compound & space group & method & DOS near E_F (about ±0.2 eV) [states/eV per atom] & mean magnitude of the group velocity on the Fermi surface [10⁵ m/s] \\
\hline
B2 RuGa & Pm-3m & GW (G0W0 from PBEsol) & 0.855 & 5.214 \\